First-principles data

According to r2SCAN meta-GGA, AlPt2 (Pnma) has a mass density of 15.84 g cm⁻³, an energy relative to the most stable decomposition products of -13 meV/atom, an atomization energy per atom of 5.88 eV per atom and a density of states at the Fermi energy of 0.36 per eV per atom. According to r2SCAN meta-GGA, Cu5Ni10Pb2V3 (Pmm2) has a cell volume per atom of 13.1 Å³ per atom. At the HSE06 hybrid DFT level, Al6Ba3F2In8O35Si6 (C2) shows a calculated smallest valence-to-conduction band separation at the same k-point of 3.60 eV and a calculated band gap including spin-orbit coupling of 3.59 eV. At the r2SCAN+rVV10 level, As3La2Li3 (P63/mcm) shows a magnetic moment of 0.00 Bohr magnetons per atom. According to r2SCAN meta-GGA, a LaN3Zn3(10-12) slab (P63/mmc) has a surface energy σ of 1.05 J m⁻². According to r2SCAN, with faces that a learned potential relaxed and DFT didn't, Fe3Hg (P42/mcm) has a 5 nm particle formation energy from slabs optimized with a machine learning potential rather than DFT of 0.391 eV per atom. According to derived from HSE06, and from the study of self-trapping (r2SCAN, with the carrier's self-interaction removed), with any spin-orbit correction, AgF8KY2 (P21/m) has a calculated separation of the self-trapped hole level from the CBM (any SOC correction included in the gap) of 1.68 eV. According to r2SCAN meta-GGA, Tl4Ru4O13 (Pmma) has a bulk modulus K of 150 GPa.